DFT results

With PBEsol, we obtain for the band of the bend of OH bonded to Si (mixed with the antisymmetric Si-O stretch of OH bonded to Si; the 3rd highest in wavenumber of 3 such; one mode per cell) at the reacting site before the step O-H* + (O)2Hf(C5H5)(NMe2)* → (O)3Hf(C5H5)* + HNMe2 (earlier: HfCp(NMe2)3 binds at O-H and loses NMe2 as HNMe2, then the grafted group loses NMe2 as HNMe2 to another O-H) on amorphous SiO2 surface model (OH coverage = 4.1 nm⁻²) (1.5 nm² cell) (remark: such values missed their lab check in r2SCAN+rVV10; one small patch, and a learned potential made the glass) a wave number (harmonic) of 882 cm⁻¹.

With TASK, we obtain for P replacing In near the interface of Al2O3 on In-terminated InP(001) (3.0 Å into the InP from interface 1, the upper cation-terminated (001) face of InP against Al2O3, at a site bonded to 4 P) (remark: one site in one model; shallow levels aren't counted; includes a wider rearrangement of the stack) a charge state with minimum formation energy at the InP VBM of 2 e and a q (E_F at InP CBM) of 0.00 e.

With r²SCAN ΔSCF, we obtain for an O atom (neighbours Zn at 1.88 Å (which has 4 O), Zn at 1.95 Å (4 O), In at 2.14 Å (4 O); 2.34 Å from the defect) at an O vacancy with one H 2.6 Å away (charge -1; as H on metal; the missing O was bonded to 2 In and 2 Zn; the metals nearest to the vacant site are In at 1.6 Å, In at 1.9 Å, Zn at 2.6 Å, Zn at 2.7 Å and Zn at 2.9 Å) in amorphous In-Ga-Zn oxide (In:Ga:Zn = 5:1:6) (remark: not checked against measurements; a learned potential made the glass; it may ionize in a larger cell; metals trap two of the electrons, and in HSE06 such forms are almost never as stable as charge +1; without the cell's charged background, about 0.2 eV higher per unit of positive charge) an O 1s binding energy relative to the average for oxygen in the defect-free film of -0.72 eV.

Calculations on an O atom (bonded to 3 In; to 3 In and 1 Zn without the defect; 2.62 Å from the defect) at an O vacancy (charge 0; the missing O was bonded to 4 In; nearest metals In at 1.4 Å, In at 2.0 Å, In at 2.4 Å, In at 2.8 Å and Zn at 3.7 Å) in amorphous In-Zn oxide (In:Zn = 2:1) with r2SCAN (remark: such values missed their lab check; a learned potential made the glass) yield a ¹⁷O quadrupole coupling constant (C_Q) of 4.46 MHz and an asymmetry η_Q of the quadrupole coupling tensor of 0.40.

With LAK on r²SCAN geometries, we obtain for an In atom (bonded to 5 O; 3.92 Å from the defect) at an O vacancy holding one H (charge +1; as H on metal; the missing O was bonded to 1 In and 2 Ga; nearest metals Ga at 1.7 Å, Ga at 2.2 Å, In at 2.3 Å, In at 3.0 Å and Zn at 3.4 Å) in non-crystalline In–Ga–Zn oxide with [In]:[Ga]:[Zn] = 2:1:1 (remark: such values missed their lab check, which had only other elements; a learned potential made the glass) a ¹¹⁵In nuclear quadrupole coupling constant (C_Q) of -81 MHz.

Calculations on an O atom (bonded to 1 Ga and 2 Zn; to 1 Ga and 3 Zn without the defect; 3.72 Å from the defect) at interstitial H (charge -1; as H on metal; nearest metals Ga at 1.6 Å, Zn at 2.3 Å, Zn at 2.4 Å, Ga at 2.7 Å and Zn at 3.1 Å) in non-crystalline In–Ga–Zn oxide with [In]:[Ga]:[Zn] = 1:3:2 with r2SCAN (remark: such values missed their lab check; a learned potential made the glass; usually not the lowest form at this charge) yield a ¹⁷O quadrupole coupling constant (C_Q) of 3.89 MHz and an asymmetry η_Q of the quadrupole coupling tensor of 0.14.

With r²SCAN on r²SCAN+rVV10 geometries, we obtain for a Cl atom (bonded to Ti of the surface) of the adsorbed product of the step SiCl3* → SiCl2* + Cl* (earlier: Si2Cl6 dissociates at its bond to SiCl3; SiCl3 = trichlorosilyl) on bare TiN(100) (coverage 0.86 per nm²) (remark: the program warned about the relaxation's electronic state; the product may have lower forms) a ground-state partial charge on Cl from Bader analysis of -0.65 e, a Cl Bader charge (core-hole state, incl. hole charge) of 0.00 e and a Bader electrons gained by the adsorbate upon core-hole creation (overestimates the charge transfer) of 0.49.

Calculations on the recoil ejection of Cl from the surface of amorphous HfO2 with 6.7 OH per nm², then modified (added HCl: 0.8 per nm²) (kick along the outward normal to the Cl atom, which has 1 Cl-Hf bond to the surface and lies 1.27 Å below the highest atom, 1.19 nm² cell at 0 K) with r²SCAN molecular dynamics (remark: not checked against measurements; it probably comes clear as an ion, and the cost of making it neutral is counted; a learned potential made the glass) yield a recoil energy threshold of 6.57 eV and a recoil threshold energy normalised by the frozen-atom removal energy of 1.14.

Calculations on the Hf_La–Y_La center in hexagonal La2O3 (charge 0, spin 1/2, about C1 symmetry, nucleus: O with 1 Y at 2.23 Å and 3 La at 2.34 to 2.59 Å, part of the defect, 4.9 Å from the atom with the most spin) with r²SCAN on HSE06 geometries (remark: in a test radical the isotropic part was over 25% off the all-electron value) yield an isotropic ¹⁷O HFCC of -2.03 MHz and an anisotropic ¹⁷O hyperfine coupling constant b (A∥ = a + 2b) of -0.19 MHz.

Calculations on the reaction N2H4 → NH2* + NH2* (dissociative adsorption) on clean copper (110) surface (1.08 nm² cell) with r²SCAN+rVV10 (remark: a structure isn't fully relaxed) yield a R(N-N) in the transition-state geometry, bond broken of 1.98 Å and a minimum possible magnitude of the imaginary frequency at the saddle point of 475 cm⁻¹.

Calculations on the reaction Sc* + 3 F* + 3 HI(g) → Sc vacancy + ScI3(g) + 3 HF(g) at a top Sc atom (originally bonded to 6 F) on hexacoordinate site on the (100) face of ScF3 (1.62 nm² cell) with ωB97M-V//r²SCAN+rVV10 (remark: r2SCAN+rVV10 missed its lab check on which materials etch; includes a rearrangement of the surface; the vacancy's form may be peculiar to r2SCAN+rVV10) yield an overall reaction energy, normalised to the number of atoms removed of 5.33 eV.

Calculations on the aqueous reaction SiHF(SiH3)2 + NH2OH → SiF(ONH2)(SiH3)2 + H2 (undissociated molecules at 1 mol/L in pure water, no explicit solvent) with r²SCAN-D4/SMD//B3LYP-D4 (remark: checked against only a few measurements) yield a ΔG of reaction (25 °C) of -70.6 kJ mol⁻¹.

Calculations on dissociation of adsorbed Ti(CH3)Cl3 into Ti(CH3)Cl2* and Cl* on Al-terminated Al3Ti(110) with RPBE//rev-vdW-DF2 (remark: this method puts whole depositions too far uphill) yield a reaction energy for separately adsorbed reactants and products of 0.23 eV.

With transition-state theory on r²SCAN+rVV10 with PBEsol's prefactor, we obtain for an isolated Pd adatom on Mo(100) (remark: this method missed its lab check on barriers; probably depends on the cell's size; the slab's magnetism may be an artefact; the prefactor is assumed, and may be tenfold off) a single-path rate of place exchange between adatom and surface atom at 25 °C of 4.7e-07 s⁻¹, a single-path rate of place exchange between adatom and surface atom at 100 °C of 0.0027 s⁻¹, a single-path rate of place exchange between adatom and surface atom at 250 °C of 54 s⁻¹ and a single-path rate of place exchange between adatom and surface atom at 400 °C of 13000 s⁻¹.

Calculations on a (111) MgO/ZnO superlattice in the rock-salt structure (2 and 2 cation planes in turn, stress-free, space group R-3m) with HSE06 on r²SCAN+rVV10 geometries (remark: not checked against measurements) yield a calculated bandgap energy of 4.17 eV.

Calculations on the Sb_Zn defect in zinc-blende ZnSe (space group F-43m, No. 216) (charge +1, no free-carrier scattering, 1e20 defects/cm³) with HSE06 (partly with r²SCAN force constants) + T-matrix and Boltzmann transport (remark: the same calculation in r2SCAN missed its lab check on dopants that give free carriers; from a small supercell, whose images affect the defect strongly) yield a κ_L (300 K, defect mass perturbation only) of 15.4 W/m-K.

Calculations on rhenium adatom on a free-standing trigonal-prismatic (2H) WSe2 monolayer with r²SCAN+rVV10 yield a thermodynamically stable charge state with the Fermi level at mid-gap of 0.00 e.

Calculations on an O atom (bonded to 1 Hf at 2.07 Å and 3 Ti at 2.09 to 2.34 Å; 2.9 Å from the defect's centre; 1.3 Å outside the electrode's outer plane that the polarization points towards) at Cl on N's site (0.9 Å into the electrode from the electrode's outer plane that the polarization points towards) in a stack of TiN(111)/o-Hf0.5Zr0.5O2/TiN(111) capacitor with 5.6 excess O atoms/nm² with r²SCAN ΔSCF (remark: atoms' shifts narrowly missed their lab check; one small model of the interface; the oxide has a head-to-head domain wall) yield an O 1s core-level shift (CLS) referenced to the same atom in the defect-free cell of -0.21 eV.

Calculations on interstitial H near the interface of nitrided SiO2 on Si(110) (9.4 Å into the Si from interface 1, bonded to 2 Si at charge +1, bonded to 1 Si at charge -1, Fermi level at the VBM of Si, against H2 molecules) with HISS (remark: one site in one model; not checked against measurements) yield an E^f (q = +1) of 0.64 eV and an E^f (q = 0) of 1.82 eV.

With LAK on r²SCAN geometries, we obtain for a Ga atom (bonded to 4 O; 2.47 Å from the defect) at an O vacancy (charge +2; the missing O was bonded to 1 In and 2 Ga; nearest metals In at 1.8 Å, Ga at 2.2 Å, Ga at 2.5 Å, In at 3.2 Å and Ga at 3.5 Å) in non-crystalline In–Ga–Zn oxide with [In]:[Ga]:[Zn] = 1:4:1 (remark: such values missed their lab check; a learned potential made the glass; includes a lasting rearrangement of the glass) a ⁷¹Ga quadrupolar coupling constant C_Q of -14.8 MHz.

With r²SCAN-D4/SMD//B3LYP-D4, we obtain for the acid-assisted hydrolytic rupture of the Si–Br bond in Si(SiH3)3–Br (a cluster mimicking halogen-etched silicon) by the H3O⁺ ion in aqueous media (4 further explicit waters, etchant at 1 mol/L, associative path) (remark: this method missed its lab check; the change with temperature is unreliable; rough, as its top isn't a saddle; probably too high, as the hydronium must stay beside the bond) a common logarithm of the transition-state theory (TST) rate per bond per second in 1 molar etchant at 80 °C of 3.4 and a common logarithm of the transition-state theory (TST) rate per bond per second in 1 molar etchant at 160 °C of 3.4.

Calculations on the reaction HfCp(NMe2)3 → Hf(C5H5)(NMe2)2* + NMe2* (dissociative adsorption) on adsorbate-free Si(100) reconstructed p(2×2) with buckled dimers (1.18 nm² cell) with r²SCAN+rVV10 (remark: this method missed its lab check on barriers; a barrierless path may exist; a higher saddle may lie on the way; a lower path may exist; the saddle covers only a later part of the step; the saddle covers only part of the step) yield an activation energy of the reverse reaction of 0.62 eV.

Calculations on the Li_Nb defect in hexagonal NbSi2 (space group P6_222, No. 180) with optB86b-vdW on r²SCAN geometries (remark: not checked against measurements) yield a solution energy of Li relative to bulk Li and bulk Nb of 2.37 eV.

With RPBE on rescaled rev-vdW-DF2 geometries, we obtain for Si/Ti-terminated Ti5Si3(0001) with one outermost Si atom replaced by Ag (Ag relaxes off the site) (remark: the same calculation in rev-vdW-DF2 missed its lab check on pure metals) an E_sub (Ag replacing Si, solid Ag and Si as references) of 1.64 eV and a seg. energy (ref. like site at depth 5.1 Å, negative favors this site) of -1.19 eV.

With TASK on r²SCAN geometries, we obtain for MgZnO2:Cl (space group Pmc2₁) with Cl substituting 6.25% of O, [Cl_O] = 2.6×10²¹ cm⁻³ (ordered alloy, periodic array of neutral dopants, site beside 2 Mg and 2 Zn, at the undoped r2SCAN lattice, site symmetry m, no spin-orbit coupling) (remark: the same calculation in HSE06 missed its lab check; another form is close in energy, and other methods may prefer it) a Drude optical mass parallel to a for the undoped host bands rigidly filled with the same number of conduction electrons of 0.585 mₑ, a Drude optical mass parallel to b for the undoped host bands rigidly filled with the same number of conduction electrons of 0.621 mₑ and an electron optical mass parallel to c for the rigid-band host at equal carrier concentration of 0.593 mₑ.

Calculations on an additional H atom in a-Ru70Ta30 (in one cell, at the most stable site, with nearby atoms Ru 1.84, Ru 1.85, Ru 2.02, Ta 2.31, Ta 2.48 Å away, without zero-point energy) with RPBE on rescaled r²SCAN geometries (remark: the same calculation in r2SCAN missed its lab check on diffusion barriers; a learned potential made the glass) yield an absorption energy per atom at the most stable site relative to H2 gas of -0.05 eV.

With HSE06, we obtain for an O vacancy with added 2 H near the interface of SiO2 on the polar faces of 4H-SiC (0.7 Å into the amorphous SiO2 from interface 2, the C face, (000-1), of 4H-SiC against SiO2) (remark: one site in one model; the passivant doesn't stay bonded at the defect; its depth differs with its charge) a total spin magnetic moment (q = +2) of 0.00 μ_B.

With rev-vdW-DF2, we obtain for the reaction CoO(EtCp)* → Co(EtCp)* + O* on Co(0001) (remark: this method puts whole depositions too far uphill) a reaction energy for separately adsorbed reactants and products of 0.08 eV.

With rev-vdW-DF2, we obtain for CH3C(C)NC adsorbed on Al/Co-terminated CoAl(110) precovered with 14.3 Al per nm² (0.91 nm² cell) (remark: this method missed its lab check on clean surfaces) a formation energy (gas-phase references: CH4, NH3, H2) of 5.30 eV.

With RPBE on rescaled r²SCAN geometries, we obtain for a freestanding 1.24 nm (100) film of cubic Nb3Al (space group Pm-3n, No. 223) (9 atomic layers, both faces Al/Nb-terminated, 300 K, current along the more conductive in-plane <100> axis) (remark: not checked against measurements; functionals differ widely on its moments) a ballistic conductance normalised to width of 8.30 G₀/nm, a ballistic Landauer conductance per cross-sectional area G/A of 0.517 ×10¹⁵ S/m², a ballistic conductance per unit area normalised by its bulk value of 0.538 and a CRTA conductivity divided by the bulk value at identical τ of 0.422.

Calculations on the Cl_C defect in 3C-SiC (net spin 1 μB at charge +2 and 0 μB at charge +1) with HSE06 (remark: such values missed their lab check) yield an emission FWHM at 0 K for electron capture in charge state +2 of 0.26 eV and an emission FWHM at 0 K for hole capture in charge state +1 of 0.27 eV.

Calculations on a surface Ga atom (bonded to 3 As, and to Cl of the adsorbate; 0.3 Å below the adsorbate-free surface's top heavy atom) beside the adsorbed product of the step TiCl4 → TiCl3* + Cl* on bare GaAs (110) substrate (coverage 0.74 per nm²) with PBEsol ΔSCF on r²SCAN+rVV10 geometries (remark: its lab check passed, but had no case like this; the product may have lower forms) yield a Ga 2p3/2 chemical shift referenced to the substrate's own Ga 2p3/2 line of 0.11 eV.